Computed values

| compound | space group | case | functional | migration barrier for Li by vacancies [eV] |
|---|---|---|---|---|
| monoclinic AlMgLiF6 | P2, No. 3 | ion: Li, by: vacancy, directions: 1 | r2SCAN (on a learned potential's structures, which DFT didn't relax again where its forces were small, with any size correction from that potential's own relaxations) | 0.56 |